Calculated properties

We ran r²SCAN on tetragonal Ti3Si (P4_2/n) and found that its volume is 16.4 Å^3/atom. When tetragonal GdZnAsO (P4/nmm) is calculated with r²SCAN, the magnetic moment per atom is 0.00 Bohr magnetons per atom. We ran AMSET without the carriers' screening of phonons (r²SCAN's bands fitted to HSE06's, with spin-orbit coupling) on tetragonal RbMg4P3 (P4/mmm) and found that its AMSET-calculated electron mobility μe at 900 K is 11 cm²/Vs, its n-type PF_max at 900 K calculated with AMSET is 5.4 μW/(cm K²), its Seebeck coefficient calculated with AMSET at 900 K and an electron concentration of 10¹⁹ cm⁻³ is -355 uV/K, its zT_max (n-type, 900 K, assumed κ_lat) is 0.34, its μe (AMSET, 900 K, second-best axis) is 12 cm²/Vs and its electron POP scattering rate at 900 K (undoped crystal) is 383.9 per ps. When Sc2GaSn3 (I41/amd) is calculated with the Boltzmann equation for a metal (r²SCAN, scaled by Ziman's formula, with PBEsol's spin-orbit correction), the phonon-limited resistivity at 77 K from the Ziman formula (r2SCAN, including any spin-orbit correction) is 4.94 uOhm cm. We ran r²SCAN+rVV10 on cinnabar-type HgSe (P3221) and found that its r2SCAN phonon thermal conductivity in the a direction at 300 K from Boltzmann transport theory is 0.58 W/m·K, its BTE-calculated b-direction phonon thermal conductivity κph at 300 K in r2SCAN is 0.58 W/m·K, its κL along c at 300 K (r2SCAN-BTE) is 0.80 W/m·K, its cutoff MFP giving half of the total lattice thermal conductivity at 300 K by the BTE with the r2SCAN meta-GGA is 10.0 nm, its isotopically pure average lattice thermal conductivity at 300 K (r2SCAN, BTE) is 0.66 W/m·K and its Γ_4ph/Γ_total of heat-carrying phonons at 300 K (r2SCAN, BTE) is 25.3 %. Experimentally, HgSe (F-43m) has a thermal conductivity of 0.01 W/(cm K), or 1 W/(m K) (300 K, lattice part) and a thermal conductivity of 1 W/(m K) (300 K). When tetragonal Sc2Ti2N3 (I4/mmm) (double counting: following, bands: r2scan, kelvin: 600, wavelength: 633) is calculated with r²SCAN+DMFT at 600 K with no U on the anions, paramagnetic, from the conductivity under 0.5 eV, the DMFT plasma frequency from the optical conductivity below 0.5 eV is 3.81 eV. When monoclinic GaSi3C3N (Pm) is calculated with r²SCAN, the mass density is 4.03 g/cm3, the energy relative to competing phases is 48 meV atom⁻¹ and the crystal binding energy relative to isolated atoms is 5.96 eV atom⁻¹. We ran r²SCAN on B2 LuAu (Pm-3m) and found that its G-modulus is 41 GPa and its elastic modulus (E) is 109 GPa. We ran r²SCAN+rVV10 on trigonal Bi4SnTe7 (P-3m1) and found that its r2SCAN phonon thermal conductivity in the a direction at 300 K from Boltzmann transport theory is 1.64 W/m·K, its BTE-calculated b-direction phonon thermal conductivity κph at 300 K in r2SCAN is 1.64 W/m·K, its κL along c at 300 K (r2SCAN-BTE) is 0.57 W/m·K, its cutoff MFP giving half of the total lattice thermal conductivity at 300 K by the BTE with the r2SCAN meta-GGA is 21.6 nm, its isotopically pure average lattice thermal conductivity at 300 K (r2SCAN, BTE) is 1.29 W/m·K and its Γ_4ph/Γ_total of heat-carrying phonons at 300 K (r2SCAN, BTE) is 8.4 %. When VO(AsO4) (Cc) is calculated with r²SCAN, the mass density is 3.91 g/cm3, the energy relative to competing phases is -21 meV atom⁻¹ and the crystal binding energy relative to isolated atoms is 4.97 eV atom⁻¹. When a (0001)-oriented surface of trigonal In2Se (P-3m1) is calculated with r²SCAN+rVV10, the E_vac − EF is 3.81 eV. When trigonal Ti6Pb2O (P-3m1) is calculated with r²SCAN, the volume is 16.6 Å^3/atom.